We ran r²SCAN+rVV10 on PdNiSn [P4/nmm] and found that its electronic DOS in a window of about ±0.2 eV centered on the Fermi energy is 0.243 states/eV per atom. When V4Mo3Os2 [P-3m1] (under an applied pressure of 8 GPa) is calculated with MS1, the electronic DOS in a window of about ±0.2 eV centered on the Fermi energy is 0.555 states/eV per atom. When Lu2IrCo [P4/mmm] (under an applied pressure of 10 GPa) is calculated with r²SCAN, the electronic DOS in a window of about ±0.2 eV centered on the Fermi energy is 0.328 states/eV per atom, the Fermi-surface average of v_F is 6.626 10⁵ m/s, the spin polarisation in the vicinity of the Fermi level is 9.34 % and the largest local magnetic moment (spin contribution) is 1.200 μB. We ran vdW-DF2 on IrCu3Al4 [Cmmm] and found that its electronic DOS in a window of about ±0.2 eV centered on the Fermi energy is 0.229 states/eV per atom. We ran TPSS on Hf2Zr2CN3 [P3m1] and found that its electronic DOS in a window of about ±0.2 eV centered on the Fermi energy is 0.258 states/eV per atom. We ran AM05 on antiperovskite La3InN ((001)-plane biaxial strain: +4.5%) and found that its electronic DOS in a window of about ±0.2 eV centered on the Fermi energy is 0.545 states/eV per atom, its elastic strain energy is 46.76 meV per atom and its mean in-plane normal stress in the tension-positive convention is 5.683 GPa. When Mg3Y3RhAgAu [P-6] is calculated with r²SCAN, the electronic DOS in a window of about ±0.2 eV centered on the Fermi energy is 0.805 states/eV per atom. When Ga3As2Sb [Immm] (with the lattice vectors of In3As2Sb) is calculated with SCAN+rVV10, the electronic DOS in a window of about ±0.2 eV centered on the Fermi energy is 0.611 states/eV per atom. We ran sX-LDA on BaPdAs [P-6m2] (remark: doubtful: the average over energy may be far from the value at the Fermi level itself, and can even change the other way) and found that its electronic DOS in a window of about ±0.2 eV centered on the Fermi energy is 0.430 states/eV per atom. When HfMoCN [P3m1] is calculated with WC, the electronic DOS in a window of about ±0.2 eV centered on the Fermi energy is 0.382 states/eV per atom. When Ti2GaC [R3m] (uniaxial strain ∥ [1-100]: -2%) is calculated with HSE, the electronic DOS in a window of about ±0.2 eV centered on the Fermi energy is 0.222 states/eV per atom, the Fermi-surface average of v_F is 6.005 10⁵ m/s, the elastic strain energy is 5.429 meV per atom and the σ_uniaxial (tensile > 0) is -6.545 GPa. We ran mBEEF on ScNiZnAl [F-43m] and found that its electronic DOS in a window of about ±0.2 eV centered on the Fermi energy is 0.467 states/eV per atom and its Fermi-surface average of v_F is 4.668 10⁵ m/s.